DFT results

[r2SCAN meta-GGA] low-density a-InGaZnO4 (ρ = 5.53 g/cm³), Ga atom (bonded to 4 O; 2.89 Å from the defect) at an O vacancy holding one H (charge +1; as H on metal; the missing O was bonded to 2 In and 1 Ga; nearest metals In at 2.0 Å, In at 2.2 Å, Ga at 2.9 Å, Ga at 3.1 Å and Zn at 3.2 Å) (remark: not checked against measurements; a learned potential made the glass; without the cell's charged background, about 0.2 eV higher per unit of positive charge; with the core hole its sign may differ): initial-state gallium 1s core-electron binding energy minus its mean value in the film without defects = 0.05 eV, Ga 1s binding energy shift without final-state effects, relative to the same atom in the absence of the defect = 0.08 eV